HSE06 predicts that tin on the indium site (site 2 of 2) in In<sub>2</sub>GaAl<sub>3</sub>P<sub>6</sub> (Pm, no. 6) (1 in 4) has a calculated widest gap in the density of states around E<sub>F</sub> of 1.588 eV and a calculated energy gap between occupied and unoccupied states of 0.000 eV.
GGA-PBEsol gives manganese on the hafnium site in hexagonal hafnium diboride (1 in 8) (remark: doubtful) a spin polarization near the Fermi level of 24.48 %.
HISS gives the (010) surface of Rh6NiAl5 (Cmmm) (6.3 Å film) (remark: doubtful: it includes the strain energy of another functional's geometry) a specific surface energy of 2.32 J/m2.
r²SCAN predicts that the (11-20) surface of CoAu<sub>3</sub>Al<sub>6</sub> (P3m1, no. 156) (6.3 Å film) has a vacuum work function of 4.69 eV.
AM05 gives the (010) face of NaLiZnSe2 (C2/m, No. 12) (8.1 Å film) an EA of 2.67 eV.
r²SCAN predicts that thallium on the aluminum site in V<sub>4</sub>MoAl (P4/mmm, no. 123) (1 in 4) (remark: doubtful) has a substitutional energy of 1.84 eV.
HSE06 gives AgCu<sub>2</sub> (Fd-3m, no. 227) a density of states within about 0.4 eV of the Fermi energy of 0.238 states/eV per atom.
PET-OMat-S (machine-learned potential) predicts that a neutral Cu vacancy in CuHg2InSe4 (Cm) (32-atom cell, from the pure elements) has a formation enthalpy of 0.51 eV.
GGA-PBEsol gives V<sub>6</sub>WO<sub>12</sub> (R-3, no. 148) a ΔH<sub>f</sub> of -2.23 eV/atom.
rVV10 predicts that the (110) surface of Ru<sub>2</sub>AlSi (P4/mmm, no. 123) (6.2 Å film) (remark: doubtful) has a density of states within about 0.2 eV of the Fermi energy of 0.703 states/eV per atom.
HSE06 predicts that Ca<sub>2</sub>Zn<sub>11</sub>CuGe<sub>4</sub> (I4/mmm, no. 139) has a mean atomic volume of 17.3 Å³ per atom.
r2SCAN+rVV10 gives the neutral gallium vacancy (next to 4 As) in InGa<sub>3</sub>NAs<sub>3</sub> (Pm, no. 6) (32-atom cell) a density of states within about 0.4 eV of the Fermi energy of 0.097 states/eV per atom.